bismuth indate [Pna2_1] by r²SCAN+rVV10 => heat of formation -1.61 eV atom⁻¹
BiCd2O6Tl [R3] by DFT-r2SCAN => density 8.74 g/cm^3, E_compound − E_competing phases -27 meV atom⁻¹, E_coh 3.41 eV atom⁻¹
ClGeN [Pmn2_1] by r²SCAN+D4 => average volume per atom 19.1 A^3/atom
SrTcRhSi2 [P4/nmm] by DFT-PBEsol => density 6.46 g/cm^3, N(EF) 0.68 per eV per atom